Simulation summary

Measurements on LiCl(H2O) (phase not stated) find a density of 1.8 g/cm³. With r2SCAN+rVV10, we obtain for LiCl·H2O [Pmm2] a density of 1.75 g/cm³, an energy above competing phases of 33 meV/atom and a cohesive energy of 3.57 eV/atom.